According to PBE, Na2BaMgN2O8 in P-3 has an energy of formation of -1.24 eV per atom.
At the LDA level, Y₃Ag₃PbSi₂ in P6̄ (remark: doubtful: it includes the strain energy of another functional's geometry) shows an energy of formation of -0.59 eV per atom.
According to LDA, Al5PAs4 in I-4 (remark: doubtful: it includes the strain energy of another functional's geometry) has an energy of formation of -0.52 eV per atom.
According to MACE-MPA-0 (machine-learned potential), HfZrSn₂O₈ in I4̄ has an energy of formation of -2.64 eV per atom.
According to PET-OMat-S+D3(BJ) (machine-learned potential), spinel hafnium(IV) nitride has an energy of formation of -1.81 eV per atom.
At the r2SCAN+SOC level, B1 zirconium mononitride shows an energy of formation of -1.94 eV per atom. When it is measured, the formation enthalpy is -355.6 kJ/mol.
According to PBEsol, V3B4 in Immm has an energy of formation of -0.86 eV per atom. Measurements on it find a formation enthalpy of -486.6 kJ/mol (298 K).
At the LDA level, Hf3Si3N8 in Imm2 shows an energy of formation of -1.65 eV per atom.
At the PBE level, Sc₂In₄AlGaN₈ in Amm2 (remark: doubtful: the cells may differ in a second way, such as a distortion that only some of them made, so their differences needn't come from the stated change) shows an energy of formation of -0.35 eV per atom.
According to PET-OMat-S (machine-learned potential), Pd₂As₃P in P1 has an energy of formation of -0.29 eV per atom.
At the optB88-vdW level, a sheet of SnSb2Te4 in R-3m (1 layer) shows an energy of formation of -0.12 eV per atom.
According to PET-MAD-S 1.6+D3(BJ) (machine-learned potential), a nanosheet of SnGeSSe₃ in Pm (1-layer slab) has an energy of formation of -0.24 eV per atom.